DFT results

β-N<sub>4</sub>Si<sub>3</sub>, point defect Pt<sub>Si</sub>, charge -1, spin 1/2, about C1 symmetry, nucleus: N with 3 Si at 1.74 to 1.78 Å, 3.04 Å from the atom with the most spin by r²SCAN on HSE06 geometries (remark: in a test radical the isotropic part was over 25% off the all-electron value) -> a<sub>iso</sub>(¹⁴N) 8.12 MHz, axial part b of the ¹⁴N hyperfine interaction (A∥ = a<sub>iso</sub> + 2b) 1.89 MHz